Simulation summary

r2SCAN run on 4H-SiC in P6_3mc, No. 186, nearest-neighbor P_Si–O_i pair, 4H polytype, charge -1, Cs symmetry finished: d(P–O) at the defect = 1.780 Å, net μ_spin = 0 Bohr magnetons